| compound | case | theory | remark | result |
|---|---|---|---|---|
| WSeTe | sheet | WC | doubtful | electron effective mass 0.53 m0 |
| SnGeSe2 | two-dimensional crystal, biaxial in-plane strain ε = +2.4% | DFT (LDA) | - | VBM depth below vacuum 5.05 eV |